| formula | system | functional | remark | log10 of the first-order pre-exponential factor for reaction of the adsorbed species in s⁻¹ at 250 °C | decadic logarithm of the rate coefficient in s⁻¹ for reaction out of the adsorbed state at 250 °C |
|---|---|---|---|---|---|
| SiO₂ (amorphous, dried, strained exposed Si, 1.4 free OH/nm²) | reaction HfCl4 → HfCl3* + Cl* at a full inhibitor layer of butanethiol (bound by BuSH → C4H9S* + H*; 0.7 per nm²), 1.45 nm² supercell, gas pressure 10 Pa | transition-state theory on r²SCAN+rVV10 | not checked against measurements; from a constrained structure, not a true saddle; one patch of a glass that a learned potential made; the slab has a lower form; with estimated vibrations | 13.4 | 12.0 |